Calculated properties

| Crystal | Space group | experiment | Method | Remark | Result |
|---|---|---|---|---|---|
| karrooite (Ti₂MgO₅) | - | static permittivity = 16 (pseudobrookite type, ceramic, 293 K, at 1 MHz) | r2SCAN | - | mean static permittivity 21.7; mean polar phonon 89 meV; mean phonon 50 meV |
| ScMn₃Mg₂S₈ | C2/m | - | r2SCAN | has imaginary modes | most imaginary phonon frequency -75 cm-1 |